{"formula": "clean β-Ga2O3(010) surface", "case": "surface O atom (bonded to 2 Ga, and to Hf of the adsorbate; 0.5 Å above the adsorbate-free surface's top heavy atom) beside intact adsorbed HfCl4, θ = 0.73 nm⁻²", "xc": "r2SCAN+rVV10", "remark": "the surface is metastable, as it has a lower form; at best metastable, as a reacted form is lower; a bond of the surface opens", "shortest bond length O-Ga [Å]": 1.89, "longest bond length O-Ga [Å]": 1.93, "bond length O-Hf (to the adsorbate) [Å]": 2.10}